[optB88-vdW//rev-vdW-DF2] CCCH2O adsorbate on Cu(111) (remark: the same calculation in rev-vdW-DF2 missed its lab check): E_form (ref. CH4(g), H2O(g), H2(g)) = 5.40 eV
[hybrid DFT (HSE06)] oxygen vacancy (V_O) in the vicinity of the Si4O5N2/Si(001) interface, 2.7 Å into the amorphous Si4O5N2 from interface 2, at a site bonded to 2 Si, Fermi level at the VBM of Si, against O2 molecules (remark: one site in one model; a lower state of another sort isn't counted; not checked against measurements): formation energy (q = +2) = 6.84 eV
[rev-vdW-DF2] MoI adsorbed on Mo(110) already carrying 14.3 Si adatoms per square nanometre, 1.12 nm² cell (remark: this method missed its lab check on clean surfaces; the surface itself rearranges; an adsorbed state may be short-lived): formation energy (reference species: Mo(s), HI(g), H2(g)) = -1.43 eV, adsorption energy relative to that on the clean surface (positive = destabilized) = 0.00 eV
[DFT (r2SCAN)] substitutional N on the O site in amorphous In-Zn-O (In:Zn = 1:2), at an O site originally bonded to Zn at 1.95 Å, Zn at 2.03 Å, In at 2.12 Å, In at 2.51 Å, Fermi level at the conduction band minimum, against ½N2 and ½O2 (remark: a learned potential made the glass; not checked against measurements, and a related check on crystals missed; one site in one model): defect formation energy, q = -1 = 4.44 eV
[hybrid DFT (HSE06)] single F-for-O substitution in a low-density model of amorphous InGaZnO4 at 4.75 g/cm³, mean over sites, Fermi level at the conduction band minimum, against ½F2 and ½O2 (remark: a learned potential made the glass; not checked against measurements): defect formation energy, q = +1 = -0.59 eV
[rev-vdW-DF2] SiH2F on Si-terminated MnP-type RhSi(011), axes b < a < c (remark: this method missed its lab check; some starts fell apart, so it may be short-lived): E_form (ref. HF(g), SiH4(g), H2(g)) = -2.33 eV
[optB88-vdW//rev-vdW-DF2] Mo(NH)Cl5 adsorbed on Mo/N-terminated β-Mo2N(001) (remark: the same calculation in rev-vdW-DF2 missed its lab check; some starts fell apart, so it may be short-lived): formation energy w.r.t. Mo(s) + HCl(g) + NH3(g) + H2(g) = -6.00 eV
[DFT (r2SCAN)] F on O's site in amorphous In-Ga-Zn oxide (In:Ga:Zn = 2:1:1), at an O site originally bonded to Ga at 1.86 Å, Ga at 1.88 Å, Zn at 2.10 Å, In at 2.14 Å, Fermi level at the conduction band minimum, against ½F2 and ½O2 (remark: a learned potential made the glass; not checked against measurements; one site in one model; in a larger cell the conduction band may take its electrons; includes a lasting rearrangement of the glass): defect formation energy, q = -1 = 3.15 eV
[optB88-vdW//rev-vdW-DF2] SiHF adsorbed on Si/Ti-terminated C54-TiSi2(131) (axes a < b < c) (remark: the same calculation in rev-vdW-DF2 missed its lab check; some starts fell apart, so it may be short-lived): E_form (ref. HF(g), SiH4(g), H2(g)) = -2.28 eV
[DD-PBE0] O interstitial in amorphous In-Ga-Zn-O (In:Ga:Zn = 1:4:1), at a site where it rests at charge 0 as a peroxide ion, with O bonded to Ga at 1.92 Å, Ga at 1.95 Å, and O bonded to Zn at 2.07 Å, In at 2.25 Å, Fermi level at the conduction band minimum, against ½O2 (remark: a learned potential made the glass; not checked against measurements, and a related check on crystals missed; one site in one model): defect formation energy, q = 0 = 0.63 eV, defect formation energy, q = -2 = -3.07 eV
[HISS] F interstitial in amorphous In-Ga-Zn-O (In:Ga:Zn = 2:3:1), at a site where it rests at charge -1 as a fluoride ion, with F bonded to Ga at 2.02 Å, Zn at 2.11 Å, Fermi level at the conduction band minimum, against ½F2 (remark: a learned potential made the glass; not checked against measurements; one site in one model): defect formation energy, q = -1 = -3.66 eV
[HSE06 (relaxed in HSE06)] one added water molecule (whole or as two hydroxyls) in amorphous In-Ga oxide (In:Ga = 1:5), at a site beside a void where it rests at charge 0 as two hydroxyls, with O bonded to Ga at 1.92 Å, Ga at 2.02 Å, and O bonded to In at 2.18 Å, In at 2.21 Å, Fermi level at the conduction band minimum, against water vapour (remark: a learned potential made the glass; not checked against measurements, and a related check on crystals missed; without dispersion; one site in one model): defect formation energy, q = 0 = -1.14 eV
[rev-vdW-DF2] CH3CHCH adsorbate on Ir(111) (remark: this method missed its lab check; some starts fell apart, so it may be short-lived): formation energy referenced to gas-phase CH4 and H2 = 1.74 eV
[DFT (r2SCAN)] F interstitial in amorphous In-Ga-Zn-O (In:Ga:Zn = 2:1:2), at a site where it rests at charge -1 as a fluoride ion, with F bonded to In at 2.14 Å, In at 2.19 Å, Fermi level at the conduction band minimum, against ½F2 (remark: a learned potential made the glass; not checked against measurements; one site in one model): defect formation energy, q = -1 = -3.25 eV
[DFT (r2SCAN)] fluorine substituting for oxygen in amorphous indium gallium zinc oxide (In:Ga:Zn = 3:1:2), at an O site originally bonded to Ga at 1.88 Å, Zn at 2.01 Å, In at 2.10 Å, In at 2.16 Å, Fermi level at the conduction band minimum, against ½F2 and ½O2 (remark: a learned potential made the glass; not checked against measurements; one site in one model; may include the glass's own relaxation): defect formation energy, q = +1 = -1.06 eV
[hybrid DFT (HSE06)] substitutional F on the O site in amorphous In-Ga-O (In:Ga = 1:2), at an O site originally bonded to Ga at 1.90 Å, Ga at 1.90 Å, Ga at 1.97 Å, In at 2.54 Å, Fermi level at the conduction band minimum, against ½F2 and ½O2 (remark: a learned potential made the glass; not checked against measurements; one site in one model; includes a lasting rearrangement of the glass): defect formation energy, q = -1 = 2.01 eV